DFT results

According to PET-OMAD-S (machine-learned potential), ordered Mg₀.₅Zn₀.₅O (No. 187) (uniaxially strained by -0.8% along [0001]) has a lowest optical phonon at the zone centre (negative if imaginary) of 195.1 cm⁻¹. At the WC level, PbBaH₆ (No. 166) (remark: doubtful) shows a density of states within about 0.2 eV of the Fermi level of 0.031 states/eV per atom. At the PET-OMat-S (machine-learned potential) level, W₄Ti (No. 12) (-2.25% [010] uniaxial strain, lateral dimensions fixed) shows an energy relative to the unstrained cell of 9.843 meV/atom and a uniaxial stress, positive in tension of -8.925 GPa. According to SevenNet-0 (machine-learned potential), BaSrRb₂Br₆ (No. 14) has a volume of 42.3 Å³ per atom. According to GGA-PBEsol, CuNi₂Ru (No. 65) (at the lattice parameters of CoNi₂Cu) (remark: doubtful) has a net magnetic moment of 0.00 μB per atom. At the r²SCAN level, gamma-vanadium dihydride shows a lowest optical phonon at the zone centre (negative if imaginary) of 1153 cm⁻¹. At the PET-OMat-S (machine-learned potential) level, trimanganese tetraoxide (No. 43) (uniaxially strained by -0.8% along [001]) (remark: doubtful) shows an energy relative to the unstrained cell of 0.208 meV/atom and a uniaxial stress, positive in tension of -0.592 GPa. According to LDA, Y3GaN4 (R-3m) has a bulk modulus of 188 GPa. Experiment gives unstrained GeS (orthorhombic, Pnma) a band gap of 1.65 eV (direct). At the GLLB-SC level, orthorhombic GeS (Pnma) (-2.4% biaxial strain in the (100) plane) shows a theoretical band gap of 1.00 eV. At the r²SCAN level, SrP₂ (No. 139) shows a volume of 25.4 Å³ per atom. At the LDA level, TiSiC₂ (No. 160) (uniaxially strained by +2.4% along [0001]) shows an energy relative to the unstrained cell of 6.945 meV/atom and a uniaxial stress, positive in tension of 8.226 GPa. According to PBEsol+D3(BJ), AlCsBrF₂ (No. 44) (at the lattice parameters of CsTlBrF₂) has a theoretical smallest direct gap of 2.716 eV. According to GGA-PBE, Ir11Ni (P-6m2) has a volume of 14.3 Å³ per atom. According to PET-OMat-S (machine-learned potential), Pd₂CeSi₂ (No. 139) ((001) plane strained biaxially by -0.8%) has a volume of 17.5 Å³ per atom. At the GGA-PBEsol level, SnPbSTe (No. 160) ((0001) plane strained biaxially by +1.2%) shows a strain normal to the (0001) plane of -1.300 %. According to GGA-PBEsol, zirconium dioxide (No. 68) (at the lattice parameters of TiO₂) has a highest zone-centre vibration of the computed cell of 832.8 cm⁻¹. At the GGA-PBE level, PdCdLi₂ (No. 225) shows a density of states within about 0.2 eV of the Fermi level of 0.325 states/eV per atom. According to GFN1-xTB (tight binding), platinum(II) sulfide (No. 131) ((100) plane strained biaxially by +3%, remaining dimensions unchanged) has an energy relative to the unstrained cell of 32.24 meV/atom and a mean in-plane stress, positive in tension of 8.563 GPa. According to vdW-DF-C09, In₂Fe₃ (No. 166) ((0001) plane strained biaxially by +1%) has a net magnetic moment of 1.18 μB per atom. At the GGA-PBEsol level, beta-HfMo2O8 (C2/c) (-2% biaxial strain in the (001) plane) shows a volume of 12.4 Å³ per atom. At the PET-MAD-S 1.6 (machine-learned potential) level, In₂BAlN₄ (No. 82) ((001) plane strained biaxially by +2%) shows a volume of 11.3 Å³ per atom. According to GGA-PBE, InMg₅ (No. 189) ((0001) plane strained biaxially by +2.4%) has a theoretical band gap of 0.00 eV. According to GGA-PBE, Ba₂H₆CoO₆ (No. 14) ((010) plane strained biaxially by +3.6%) has a longest distance from Co to its first shell of neighbours of 2.139 Å and a strain normal to the (010) plane of -3.486 %. According to GGA-PBEsol, YAgCs₂Cl₆ (No. 225) has a mean electron effective mass of 0.39 electron masses.